Calculated properties

Within harmonic transition-state theory on optB88-vdW//rev-vdW-DF2, HCOOH(ad) → CHOH(ad) + O(ad) on Cp/Mo(321) (Cp precoverage 2.4 × 10¹⁴ cm⁻²) (simulation cell of 1.67 nm² in the surface plane) (remark: the same calculation in rev-vdW-DF2 missed its lab check on clean surfaces' barriers; the layer has a lower arrangement that the search missed; any barrier to entering the layer is left out) is found to have a log10 of the reactive sticking probability at 300 °C, assuming no blocking by the layer of 0.0.